Formula; Space group; Case; Functional; Result
SrCaHfZrO6; F-43m; pressurized to 6 GPa; HSE06@PBE; calculated direct band gap 5.447 eV
Al2PAs; R3m; under biaxial strain of +2% in the (0001) plane; DFT (PBE); "E(ε) − E(0) 8.882 meV atom⁻¹; average in-plane stress (tensile positive) 3.127 GPa"
CeB6; Pm-3m; -; PET-OMat-S (machine-learned potential); lowest zone-centre optic mode frequency (negative when imaginary) 141.9 cm-1
TaW6; C2/m; under biaxial strain of -3.6% in the (001) plane; DFT (r2SCAN); "longest W bond length in the first coordination shell 2.783 Å; relative change in the (001) interplanar spacing 3.218 %"